First-principles data

| Crystal | Symmetry | System | Theory | Remark | Result |
|---|---|---|---|---|---|
| GaCu2PdSc4 | R-3m | - | r²SCAN | - | ΔHf -0.56 eV/atom |
| cubic CuLaO3 | - | - | MS-PBEl | - | ΔHf -1.96 eV/atom |
| SrSbVO5 | P-1 | -3% biaxial strain in the (100) plane | PBEsol | - | V/N 14.7 A^3/atom |
| GaAu2Co2Sb | P-6m2 | - | PBEsol+DMFT | - | theoretical E_gap 0.00 eV |
| GaAlTeSSe | Pc | +3.38% shear strain between [100] and [010] | BLYP+D3(BJ) | - | theoretical direct gap Eg,dir 1.947 eV |
| V2NiCuO7 | C2 | - | PBE+U | - | V/N 14.0 A^3/atom |
| Cr4Al23 | P63/mmc | - | SevenNet-0 (machine-learned potential) | - | incompressibility 90 GPa |
| CdZnCs4Sb2H2 | Pm | - | HSE06 | - | minimum first-shell distance around Cd 1.870 Å; distance from Cd to its farthest first-shell neighbor 1.870 Å |
| CuIr3Ti2Si4 | P-4m2 | - | PBEsol | without LO-TO splitting | ω_max(Γ) 447 cm-1 |
| Ta5HfSi4 | P4/m | - | PBEsol | - | ΔHf -0.65 eV/atom |
| Sc4Fe2O | I4/mmm | - | MACE-MPA-0 (machine-learned potential) | - | elastic stiffness c11 105.2 GPa; elastic stiffness c12 61.43 GPa; elastic stiffness c13 45.98 GPa; elastic stiffness c33 93.60 GPa; elastic stiffness c44 -66.85 GPa |
| CdGdAsO | P4/nmm | -2.4% biaxial strain in the (001) plane | PBEsol | - | lattice parameter a 3.982 Å; lattice constant c 9.168 Å; crystal density 8.238 g/cm^3; mean nearest-neighbour distance 2.508 Å; minimum first-shell distance around Gd 2.280 Å; distance from Gd to its farthest first-shell neighbor 2.280 Å |
| C4OS5 | Pc | at 2 GPa | r²SCAN+D3(BJ) | - | mh* (harmonic average over directions) 1.551 m_e |
| C3H6N2S | P21/c | at 2 GPa | HSE06+D3(BJ) | doubtful: the cell isn't fully relaxed | lowest zone-centre optic mode frequency (negative when imaginary) 32.76 cm-1 |
| Al2CuCo | Cmme | - | N12 | - | V/N 12.1 A^3/atom |
| gallium(III) sulfide | I41md | -1% uniaxial strain along [001] | r²SCAN | doubtful | me* 0.32 m_e |